At the harmonic transition-state theory on optB88-vdW//rev-vdW-DF2 level, H transfer to the surface, SiH2OC(CH3)(CHC(CH3)(O))* → SiHOC(CH3)(CHC(CH3)(O))* + H*, on Co/Si-terminated CoSi2(110) (remark: the same calculation in rev-vdW-DF2 missed its lab check on barriers) shows a log10(kf/s⁻¹) at 200 °C of 12.0, a log10(kf/s⁻¹) at 300 °C of 12.3, a log10(kf/s⁻¹) at 400 °C of 12.4 and a log10 of the reverse rate coefficient in s⁻¹ per surface site at 300 °C, for unit coverages of the reacting species of 13.1.
According to harmonic transition-state theory on optB88-vdW//rev-vdW-DF2, the reaction SiCl2F2* → SiCl2F* + F* on Ru/Si-terminated CsCl-type RuSi(110) (remark: the same calculation in rev-vdW-DF2 missed its lab check on barriers; DFT didn't follow the whole path) has a log10(kf/s⁻¹) at 200 °C of 3.2, a log10(kf/s⁻¹) at 300 °C of 4.8, a log10(kf/s⁻¹) at 400 °C of 5.9, a log10 of the reverse rate coefficient in s⁻¹ per surface site at 300 °C, for unit coverages of the reacting species of -0.5 and a log10 of the reactive sticking coefficient at 300 °C of -7.9.
According to harmonic transition-state theory on r2SCAN+rVV10//rev-vdW-DF2, N(CH3)2 transfer from Al(N(CH3)2)3Cl* to the Al-terminated RuAl(100) surface to give Al(N(CH3)2)2Cl* and N(CH3)2* (remark: the same calculation in rev-vdW-DF2 missed its lab check on barriers) has a log10(kf/s⁻¹) at 200 °C of 5.9, a log10(kf/s⁻¹) at 300 °C of 7.1, a log10(kf/s⁻¹) at 400 °C of 7.9 and a log10 of the reverse rate coefficient in s⁻¹ per surface site at 300 °C, for unit coverages of the reacting species of 6.1.
At the harmonic transition-state theory on rev-vdW-DF2 level, the reaction Ir(EtCp)(chd)* → Ir(cyclo[C(CHCH3)CHCHCHCH])(chd)* + H* on Ir(211) precovered with 7.7 O per nm² (1.82 nm² cell, chd: 1,3-cyclohexadiene) (remark: this method missed its lab check on clean surfaces' barriers; DFT didn't follow the whole path; may be too fast, as any rise to the separated fragments isn't counted) shows a log10(kf/s⁻¹) at 200 °C of 5.0, a log10(kf/s⁻¹) at 300 °C of 5.9, a log10(kf/s⁻¹) at 400 °C of 6.5 and a common logarithm of the reaction probability per surface collision from the gas phase at 300 °C, layer blocking not included of 0.0.
According to harmonic transition-state theory on RPBE//rev-vdW-DF2, the surface reaction Rh(CH2CHCH2)(CO)2* + H* ⟶ Rh(CO)2* + CH3CHCH2* on the Rh(111) slab (remark: DFT didn't follow the whole path) has a log10 of the forward reaction rate per site in s⁻¹ at unit coverages and 200 °C of -2.9, a log10 of the forward reaction rate per site in s⁻¹ at unit coverages and 300 °C of -0.2, a log10 of the forward reaction rate per site in s⁻¹ at unit coverages and 400 °C of 1.7 and a log10 of the reverse rate coefficient in s⁻¹ per surface site at 300 °C, for unit coverages of the reacting species of 4.1.
According to harmonic transition-state theory on rev-vdW-DF2, the reaction HCOO* → CO2* + H* on Ru(10-15) (remark: this method missed its lab check on barriers) has a log10(kf/s⁻¹) at 200 °C of 2.6, a log10(kf/s⁻¹) at 300 °C of 4.4, a log10(kf/s⁻¹) at 400 °C of 5.6 and a log10 of the reverse rate coefficient in s⁻¹ per surface site at 300 °C, for unit coverages of the reacting species of 4.3.
At the harmonic transition-state theory on RPBE//rev-vdW-DF2 level, CCN* dissociation to C2* + N* on the Al3Sc(111) surface exposing both Al and Sc (remark: the surface itself rearranges) shows a log10(kf/s⁻¹) at 200 °C of 0.6, a log10(kf/s⁻¹) at 300 °C of 2.8, a log10(kf/s⁻¹) at 400 °C of 4.3 and a log10 of the reverse rate coefficient in s⁻¹ per surface site at 300 °C, for unit coverages of the reacting species of 1.8.
At the harmonic transition-state theory on RPBE//rev-vdW-DF2 level, the reaction SiH2I2* → SiH2I* + I* on Si-terminated NiSi2(111) (remark: the reactant is unbound in this method, so this means little) shows a log10(kf/s⁻¹) at 200 °C of 8.4, a log10(kf/s⁻¹) at 300 °C of 9.1 and a log10(kf/s⁻¹) at 400 °C of 9.6.
According to harmonic transition-state theory on rev-vdW-DF2, the reaction MoH(CO)3* → MoH(CO)2* + CO* on Mo(110) (remark: this method missed its lab check on barriers) has a log10(kf/s⁻¹) at 200 °C of 10.5, a log10(kf/s⁻¹) at 300 °C of 10.9, a log10(kf/s⁻¹) at 400 °C of 11.1 and a log10 of the reverse rate coefficient in s⁻¹ per surface site at 300 °C, for unit coverages of the reacting species of 9.0.
At the harmonic transition-state theory on r2SCAN+rVV10//rev-vdW-DF2 level, dissociation of adsorbed SiBrI into SiBr* and I* on Si-terminated t-MoSi2(112) (tetragonal) (remark: the same calculation in rev-vdW-DF2 missed its lab check on barriers) shows a log10(kf/s⁻¹) at 200 °C of 11.2, a log10(kf/s⁻¹) at 300 °C of 11.4 and a log10(kf/s⁻¹) at 400 °C of 11.5.
According to harmonic transition-state theory on r2SCAN+rVV10//rev-vdW-DF2, the reaction Ni(EtCp)* → Ni(cyclo[C(CHCH3)CHCHCHCH])* + H* on Ni-terminated δ-Ni2Si(100) (axes b < a < c) (remark: the same calculation in rev-vdW-DF2 missed its lab check on barriers; the barrier may be too low, as DFT didn't follow the whole path) has a log10(kf/s⁻¹) at 200 °C of 10.7, a log10(kf/s⁻¹) at 300 °C of 11.1, a log10(kf/s⁻¹) at 400 °C of 11.4 and a log10 of the reverse rate coefficient in s⁻¹ per surface site at 300 °C, for unit coverages of the reacting species of 8.7.
At the harmonic transition-state theory on optB88-vdW//rev-vdW-DF2 level, the reaction Al(C2H5)3F* → Al(C2H5)2F* + C2H5* on Al/Ir-terminated IrAl(110) (remark: the same calculation in rev-vdW-DF2 missed its lab check on barriers; a bond is so stretched that an adsorbate may be little more than its pieces) shows a log10(kf/s⁻¹) at 200 °C of 12.4, a log10(kf/s⁻¹) at 300 °C of 12.7 and a log10(kf/s⁻¹) at 400 °C of 12.9.
According to harmonic transition-state theory on RPBE//rev-vdW-DF2, the reaction Al(CH3)2Cl* → Al(CH3)Cl* + CH3* on Al/Co-terminated CoAl(110) precovered with 1.9 (EtCp) per nm² (slab cell with a surface area of 1.6 nm²) (remark: the program warned about an electronic state; it may split as it lands; may be too fast, as any rise to the separated fragments isn't counted) has a log10(kf/s⁻¹) at 200 °C of 5.4, a log10(kf/s⁻¹) at 300 °C of 6.5 and a log10(kf/s⁻¹) at 400 °C of 7.2.
At the harmonic transition-state theory on optB88-vdW//rev-vdW-DF2 level, the reaction TaCl5* → TaCl4* + Cl* on Al-terminated Al3Ta(110) (remark: the same calculation in rev-vdW-DF2 missed its lab check on barriers; the program warned about an electronic state) shows a log10(kf/s⁻¹) at 200 °C of 9.6, a log10(kf/s⁻¹) at 300 °C of 10.1, a log10(kf/s⁻¹) at 400 °C of 10.5, a log10 of the reverse rate coefficient in s⁻¹ per surface site at 300 °C, for unit coverages of the reacting species of 1.6 and a log10 of the reactive sticking coefficient at 300 °C of 0.0.
At the harmonic transition-state theory on rev-vdW-DF2 level, the reaction Hf(N(CH3)2)(NH2)* → Hf(HN(CH3)2)(NH)* on Hf/N-terminated HfN(100) (remark: this method missed its lab check on barriers; the program warned about an electronic state) shows a log10(kf/s⁻¹) at 200 °C of -7.1, a log10(kf/s⁻¹) at 300 °C of -3.4, a log10(kf/s⁻¹) at 400 °C of -0.8 and a log10 of the reverse rate coefficient in s⁻¹ at 300 °C of 5.7.
According to harmonic transition-state theory on optB88-vdW//rev-vdW-DF2, the reaction HF* → F* + H* on Si/Ti-terminated C54-TiSi2(131) (axes a < b < c) (remark: the same calculation in rev-vdW-DF2 missed its lab check on barriers) has a log10(kf/s⁻¹) at 200 °C of 13.0, a log10(kf/s⁻¹) at 300 °C of 13.0, a log10(kf/s⁻¹) at 400 °C of 13.0, a log10 of the reverse rate coefficient in s⁻¹ per surface site at 300 °C, for unit coverages of the reacting species of -0.3 and a log10 of the reactive sticking coefficient at 300 °C of 0.0.
At the harmonic transition-state theory on rev-vdW-DF2 level, the step NH3* + Cl* → NH2* + HCl* on TaSi2(10-12) with Si termination (remark: this method missed its lab check on barriers) shows a log10 of the forward reaction rate per site in s⁻¹ at unit coverages and 200 °C of 1.1, a log10 of the forward reaction rate per site in s⁻¹ at unit coverages and 300 °C of 3.3, a log10 of the forward reaction rate per site in s⁻¹ at unit coverages and 400 °C of 4.8 and a log10 of the reverse rate coefficient in s⁻¹ per surface site at 300 °C, for unit coverages of the reacting species of 7.7.
At the harmonic transition-state theory on optB88-vdW//rev-vdW-DF2 level, the reaction Cu(dmap)2* → Cu(CH3N(CH3)CH2C(CH3)O)(dmap)* + H* on Al-terminated θ-CuAl2(001) precovered with 1.6 dmap per nm² (1.83 nm² cell, dmap: 1-dimethylamino-2-propoxide) (remark: the same calculation in rev-vdW-DF2 missed its lab check on clean surfaces' barriers; the layer rearranges into a higher form than its reference, and a lower one may exist; may be too fast, as any rise to the separated fragments isn't counted) shows a log10(kf/s⁻¹) at 200 °C of 1.5, a log10(kf/s⁻¹) at 300 °C of 3.6, a log10(kf/s⁻¹) at 400 °C of 5.1 and a common logarithm of the reaction probability per surface collision from the gas phase at 300 °C, layer blocking not included of 0.0.
At the harmonic transition-state theory on r2SCAN+rVV10//rev-vdW-DF2 level, the reaction HN(CH3)2* → N(CH3)2* + H* on Si-terminated MnP-type RhSi(011) (axes b < a < c) (remark: the same calculation in rev-vdW-DF2 missed its lab check on barriers) shows a log10(kf/s⁻¹) at 200 °C of 5.2, a log10(kf/s⁻¹) at 300 °C of 6.6, a log10(kf/s⁻¹) at 400 °C of 7.6, a log10 of the reverse rate coefficient in s⁻¹ per surface site at 300 °C, for unit coverages of the reacting species of 6.7 and a log10 of the reactive sticking coefficient at 300 °C of 0.0.
According to harmonic transition-state theory on RPBE//rev-vdW-DF2, CH2CHCH* dissociation to CHCHCH* + H* on the TiN(100) surface exposing both N and Ti has a log10(kf/s⁻¹) at 200 °C of -6.1, a log10(kf/s⁻¹) at 300 °C of -3.0, a log10(kf/s⁻¹) at 400 °C of -0.9 and a log10 of the reverse rate coefficient in s⁻¹ per surface site at 300 °C, for unit coverages of the reacting species of 5.6.
According to harmonic transition-state theory on optB88-vdW//rev-vdW-DF2, the decomposition of surface-bound AlH2 to surface-bound AlH and hydrogen adatom on Cu(111) (remark: the same calculation in rev-vdW-DF2 missed its lab check on barriers) has a log10(kf/s⁻¹) at 200 °C of 12.5, a log10(kf/s⁻¹) at 300 °C of 12.6, a log10(kf/s⁻¹) at 400 °C of 12.7 and a log10 of the reverse rate coefficient in s⁻¹ per surface site at 300 °C, for unit coverages of the reacting species of 11.5.
According to harmonic transition-state theory on rev-vdW-DF2, the reaction SiClF* → SiCl* + F* on Si-terminated NbSi2(10-12) (remark: this method missed its lab check on barriers; the surface itself rearranges) has a log10(kf/s⁻¹) at 200 °C of 7.8, a log10(kf/s⁻¹) at 300 °C of 8.6, a log10(kf/s⁻¹) at 400 °C of 9.1 and a log10 of the reverse rate coefficient in s⁻¹ per surface site at 300 °C, for unit coverages of the reacting species of 5.8.
According to harmonic transition-state theory on RPBE//rev-vdW-DF2, cyclo[CCHCHCHCH](ads) → CHCHCHCHC(ads) on Ni(111) has a log10(kf/s⁻¹) at 200 °C of 5.7, a log10(kf/s⁻¹) at 300 °C of 6.9, a log10(kf/s⁻¹) at 400 °C of 7.8 and a log10 of the reverse rate coefficient in s⁻¹ at 300 °C of 5.3.
At the harmonic transition-state theory on rev-vdW-DF2 level, the reaction TiF4* + Al* → TiF3* + AlF* on Al-terminated γ-TiAl(110) (remark: this method missed its lab check on barriers; the saddle is only one stage's, and another may be higher; DFT didn't follow the whole path) shows a log10 of the forward reaction rate per site in s⁻¹ at unit coverages and 200 °C of 8.6, a log10 of the forward reaction rate per site in s⁻¹ at unit coverages and 300 °C of 9.4, a log10 of the forward reaction rate per site in s⁻¹ at unit coverages and 400 °C of 9.9 and a log10 of the reverse rate coefficient in s⁻¹ per surface site at 300 °C, for unit coverages of the reacting species of 8.8.